Si₂N₂O [Cmc2₁], defect pair of H in an interstitial position and C replacing N (Hᵢ–C_N), charge -1, spin 1/2, about C1 symmetry, nucleus: N with 3 Si at 1.68 to 1.74 Å, 2.27 Å from the atom with the most spin
functional: r2SCAN on HSE06 geometries
remark: this charge is never the stable one
¹⁴N NQCC: -1.77 MHz
spin density integrated over the atom's Voronoi cell: 0.031 electrons

interstitial O near the interface of amorphous HfO2 on amorphous InGaZnO4, 1.8 Å into the amorphous HfO2 from interface 1, bonded to 3 Hf at charge +2, bonded to 1 Ga + 2 Hf + 1 In at charge -2
functional: TASK
remark: one site in one model; a metastable level in HSE06; the defect moves or rebonds away from this site; the same calculation in HSE06 missed its lab check
0/-1 CTL referenced to the VBM of amorphous InGaZnO₄: 1.98 eV

bare NiAl(110), S atom (bonded to 2 Ni and 2 Al of the surface) of reacted SF4 (split into S (on Al and Ni), 2 × F (on Al and Ni) and 2 × F (on Al)), coverage 1.08 per nm²
functional: r2SCAN ΔSCF on r2SCAN+rVV10 geometries
remark: not checked against measurements; other products may be lower
XPS chemical shift of S 2p3/2 vs. S bonded to 4 F in SF₄(g) (adsorbate-free surface work function added): -11.22 eV
initial-state S 2p3/2 binding energy shift (vs. S bound to 4 F in gaseous SF₄, work function of the adsorbate-free surface added): -6.66 eV
screening contribution to the S 2p3/2 binding energy shift with respect to S bound to 4 F in gaseous SF₄, with the work function of the adsorbate-free surface added: -4.56 eV

gas-phase reaction Cu(NEt2) → Cu + NEt2
functional: ωB97M(2)//PBE0-D3(BJ)
remark: not checked against measurements
bond dissociation enthalpy, ΔH_298: 209.1 kJ mol⁻¹

ionization equilibrium [CeF₄(H₂O)₂]⁻ ⇌ H⁺ + [CeF₄(OH)(H₂O)]²⁻ in water
functional: ωB97M-V/SMD//B3LYP-D4 with no outer waters and a literature proton hydration energy
remark: this method missed its lab check; the method's mean absolute error on like measurements is 4.1 log units
dissociation constant (pKa, 25 °C): 14.8
standard Gibbs free energy of reaction at 25 °C: 84.5 kJ mol⁻¹

amorphous InGaZnO4 (cooled at 3 K/ps), Ga atom (neighbours O at 1.82, 1.85 and 1.90 Å; nearest metal Ga at 3.11 Å; 1.86 Å from the defect) with the most spin in its sphere at an O vacancy (charge +1; the missing O was bonded to 1 Ga and 3 Zn; nearest metals Ga at 1.9 Å, Zn at 2.1 Å, Zn at 2.8 Å, Zn at 3.1 Å and Ga at 3.3 Å)
functional: HSE06 on r2SCAN geometries
remark: not checked against measurements; a learned potential made the glass; it may ionize in a larger cell; this method's Ga and In couplings were 30 to 70% too small in two measured radicals; the isotropic part lacks core polarization; this form is never the stable one in HSE06
⁶⁹Ga isotropic hyperfine coupling constant: 2235 MHz
principal ⁶⁹Ga hyperfine coupling constant of smallest magnitude: 2159 MHz
⁶⁹Ga hyperfine coupling Ayy (intermediate-magnitude principal value): 2161 MHz
⁶⁹Ga hyperfine principal value (largest in magnitude): 2384 MHz

missing oxygen atom in amorphous In-Ga-Zn oxide with In, Ga and Zn in the atomic ratio 5:1:3, 168-atom supercell, sample 4
functional: HSE06 hybrid DFT
remark: a learned potential made the glass; not checked against measurements; corrected for the glass's own relaxation
migration energy for long-range transport measured from the global-minimum site, charge state +2: 1.71 eV

scission of chemisorbed SiF₂I into adsorbed SiFI and adsorbed F on CsCl-type RuSi(110) with Ru/Si termination
functional: r2SCAN+rVV10//rev-vdW-DF2
remark: not checked against measurements
energy change of the surface reaction, each species adsorbed on its own: 1.19 eV

A15 Mo₃Al, grain-boundary-free, perfectly rough surfaces (p = 0), orientationally averaged
functional: RPBE + a Boltzmann size-effect model
remark: not checked against measurements; its bulk resistivity comes from a calculation that missed its lab check
thin-film resistivity at 295 K and 5 nm thickness: 37.3 uOhm cm
thin-film resistivity at 295 K and 10 nm thickness: 30.0 uOhm cm
thin-film resistivity at 295 K and 20 nm thickness: 26.4 uOhm cm
thin-film resistivity at 295 K and 50 nm thickness: 24.4 uOhm cm

the gas-phase ion-pair formation e⁻ + SnFBr2 → SnBr2⁺ + F⁻ + e⁻
functional: PBE0-D3(BJ)//ωB97X-D3(BJ)
remark: not checked against measurements
thermochemical threshold Eth(0 K): 9.11 eV

Al(C2H5)3Br adsorbed on Al-terminated Al3Ti(110)
functional: rev-vdW-DF2
d(Br_ads–Al_surf), shortest: 2.54 Å
Al–Br bond distance in the adsorbate: 2.58 Å
d_max(Al-C) within the adsorbate: 2.03 Å
largest C-C bond length inside the adsorbate: 1.54 Å

Ge(100)(2×1) with two H atoms per dimer (one on each Ge), etch step (*Ge)2(*GeH)GeH + HBr(g) → (*Ge)2(*GeH)GeBr + H2(g) (HBr replacing H), A_cell = 1.28 nm²
functional: r2SCAN+rVV10
outward dipole moment of the cell at the TS relative to the unreacted surface: -0.49 e Å
Hirshfeld charge of the reacting Ge in the TS: 0.16 e
Hirshfeld charge of the reacting Br in the TS: -0.28 e
post-reaction outward dipole of the simulation cell minus that of the pre-reaction surface (any gas-phase product excluded): -0.21 e Å

freestanding (210)-oriented antipolar Pbca Hf₀.₅Zr₀.₅O₂ thin film with a thickness of 7 cation layers, 10.0 x 5.2 x 5.1 Å reference cell for hkl, interleaved Hf and Zr planes, uncovered surfaces
functional: r2SCAN+rVV10
remark: not checked against measurements
mean QTAIM charge of the cations in cation plane 1 from the surface with the higher vacuum level: 2.58 e
mean QTAIM charge of the cations in cation plane 2 from the surface with the higher vacuum level: 2.66 e
mean QTAIM charge of the cations in cation plane 3 from the surface with the higher vacuum level: 2.67 e
mean QTAIM charge of the cations in cation plane 4 from the surface with the higher vacuum level: 2.67 e
mean QTAIM charge of the cations in cation plane 5 from the surface with the higher vacuum level: 2.67 e
mean QTAIM charge of the cations in cation plane 6 from the surface with the higher vacuum level: 2.66 e

SiN:H (amorphous, H content 20 at.%, model Si₄₄N₆₂H₂₆), one NH3 molecule
functional: transition-state theory on r2SCAN on r2SCAN+rVV10 geometries
remark: not checked against measurements; the glass is a bond-switching model; for the intact gas, which may also react with the glass; uncertain by an order of magnitude or more; a real film may be far more permeable; in some cells a lower path may be missing
log10 of the permeability coefficient in mol/(m·s·Pa) at infinite dilution and 200 °C, median over 5 simulation cells: -39.0
log10 of the permeability coefficient in mol/(m·s·Pa) at infinite dilution and 400 °C, median over 5 simulation cells: -32.3

amorphous In-Ga-Zn oxide (In:Ga:Zn = 3:1:2), O atom (bonded to 2 In and 1 Ga; 3.43 Å from the defect) at an O vacancy (charge +2; the missing O was bonded to 1 In, 2 Ga and 1 Zn; nearest metals Zn at 2.0 Å, In at 2.1 Å, Ga at 2.2 Å, Ga at 2.3 Å and In at 3.7 Å)
functional: HSE06 on r2SCAN geometries
remark: such values missed their lab check; a learned potential made the glass; includes a lasting rearrangement of the glass
¹⁷O C_Q: 5.42 MHz

amorphous In-Ga-Zn oxide (In:Ga:Zn = 1:2:1), O atom (bonded to 1 In, 1 Ga and 1 Zn at 1.86 to 2.15 Å), defect-free, quenched sample 1
functional: r2SCAN meta-GGA
remark: such values missed their lab check; a learned potential made the glass
¹⁷O C_Q: 5.76 MHz
quadrupolar asymmetry parameter ηQ: 0.05